{"formula": "RhCo4Pt3", "sg": "C2/m", "case": "(010) surface, 6.6 Å film", "xc": "DFT (r2SCAN)", "net spin moment [μB per atom]": 1.31}
{"formula": "titanium aluminum nitride (Ti6Al2N)", "sg": "P-3m1, no. 164", "xc": "HISS", "near-Fermi-level density of states (DOS, window half-width ≈ 0.4 eV) [states/eV per atom]": 0.581}
{"formula": "Mg2SiO4", "sg": "Cmc21", "case": "Co substituting for Mg (6-fold site), 8.33% Co", "xc": "hybrid DFT (HSE06)", "lattice parameter along the a axis [Å]": 2.758, "length of lattice vector b [Å]": 9.396, "c [Å]": 9.361, "doped-site bond distance d_avg, averaged over the 6 nearest neighbours [Å]": 2.078, "change in average atomic volume [%]": 0.248}
{"formula": "potassium nickel iridium chloride (KNiIrCl6)", "sg": "P312, no. 149", "case": "neutral Cl(i) defect, simulation box of 27 atoms", "xc": "DFT (r2SCAN)", "maximum spin magnetic moment on a single atom [Bohr magnetons]": 1.585}
{"formula": "AsBiK2Mg2", "sg": "P4mm, no. 99", "case": "Cu(Mg) defect, site fraction 1/8", "xc": "LDA+U", "remark": "doubtful", "total spin magnetic moment of the cell [Bohr magnetons]": 0.002, "maximum spin magnetic moment on a single atom [Bohr magnetons]": 0.000}
{"formula": "TaIr4Al5 intermetallic", "sg": "P4/mmm, no. 123", "case": "(1 1 0) slab, t_film = 8.3 Å", "xc": "DFT (r2SCAN)", "work function φ [eV]": 4.85}
{"formula": "Ba3SrPt3", "sg": "R-3", "case": "neutral Ba vacancy, 28-atom cell", "xc": "DFT (r2SCAN)", "near-Fermi-level density of states (DOS, window half-width ≈ 0.4 eV) [states/eV per atom]": 0.477}
{"formula": "plutonium rhenium boride (PuReB2)", "sg": "Pnma, no. 62", "case": "neutral Re(Pu) defect, 32 atoms per supercell, pure elements as reference", "xc": "SevenNet-0 (machine-learned potential)", "defect formation energy [eV]": 2.07}
{"formula": "Fe4Co3 intermetallic", "case": "(001)-oriented slab, ≈10-Å-thick layer, film plane {100} in the underlying cubic frame", "xc": "DFT (PBEsol)", "net spin moment [μB per atom]": 2.39}
{"formula": "Tl4SSe", "sg": "P-1", "xc": "PET-MAD-S 1.6 (machine-learned potential)", "incompressibility [GPa]": 18}
{"formula": "titanium tantalum aluminum carbide (Ti3Ta2Al2C3)", "sg": "R-3m, no. 166", "case": "neutral Va(Ti) defect (3-fold site), simulation box of 40 atoms", "xc": "BEEF-vdW", "near-Fermi-level density of states (DOS, window half-width ≈ 0.4 eV) [states/eV per atom]": 0.420}
{"formula": "Sc2NiGa intermetallic", "sg": "P4/mmm, no. 123", "case": "(1 1 0) slab, t_film = 4.5 Å", "xc": "r²SCAN+rVV10", "work function φ [eV]": 3.66}
{"formula": "V-phase AlSc2Si2", "case": "neutral Va(Si) defect, simulation box of 30 atoms", "xc": "mBEEF", "near-Fermi-level density of states (DOS, window half-width ≈ 0.4 eV) [states/eV per atom]": 0.410}
{"formula": "V2S3", "sg": "R-3c", "case": "(10-11) surface, 4.6 Å film", "xc": "TM", "remark": "doubtful: it includes the strain energy of another functional's geometry", "surface energy γ [J m-2]": 0.67}
{"formula": "Y2LuScO6", "sg": "P-6m2", "case": "neutral Y interstitial, 30-atom cell", "xc": "DFT (PBEsol)", "remark": "doubtful", "total spin magnetic moment of the cell [Bohr magnetons]": 0.370, "maximum spin magnetic moment on a single atom [Bohr magnetons]": 0.054}
{"formula": "Rh4Co", "sg": "R-3m", "case": "(10-11) surface, 9.2 Å film", "xc": "DFT (r2SCAN)", "net spin moment [μB per atom]": 0.64}
{"formula": "manganese zirconium germanide (Mn2ZrGe2)", "sg": "I4/mmm, no. 139", "case": "(1 0 0) slab, t_film = 5.6 Å", "xc": "DFT (r2SCAN)", "work function φ [eV]": 4.49}
{"formula": "Al2In6N5P3", "sg": "P1, no. 1", "case": "Ge(Al) defect (next to 1 N), site fraction 1/4", "xc": "DFT (LDA)", "near-Fermi-level density of states (DOS, window half-width ≈ 0.4 eV) [states/eV per atom]": 0.096}
{"formula": "HfSSe3Zr", "sg": "P2/m, no. 10", "case": "As(Se) defect (site 2 of 3), site fraction 1/12", "xc": "r²SCAN+D3(BJ)", "lattice parameter along the a axis [Å]": 6.467, "length of lattice vector b [Å]": 3.735, "c [Å]": 12.11, "doped-site bond distance d_avg, averaged over the 3 nearest neighbours [Å]": 2.649, "change in average atomic volume [%]": -1.415}
{"formula": "iron indium boride (Fe6In2B)", "sg": "P-62m, no. 189", "xc": "DFT (LDA)", "ΔHf [eV atom⁻¹]": 0.06}
{"formula": "InGaAsSb", "sg": "Cm", "xc": "PBE0", "remark": "doubtful", "calculated largest energy gap near the Fermi level [eV]": 0.510, "calculated gap between the highest occupied and lowest unoccupied levels [eV]": 0.510}
{"formula": "ordered InP0.75Sb0.25", "sg": "R3m, no. 160", "xc": "DFT (PBEsol)", "lowest zone-center optical phonon frequency (negative if imaginary) [cm-1]": 30.62}
{"formula": "Sc4GeS3", "sg": "I4/mmm", "xc": "DFT (r2SCAN)", "ΔHf [eV atom⁻¹]": -1.89}
{"formula": "Pd8Ge", "sg": "I4/mmm", "case": "neutral Ge-on-Pd antisite (next to 2 Ge and 10 Pd), 27-atom cell, Pd-rich", "xc": "DFT (PBEsol)", "defect formation energy [eV]": 0.19}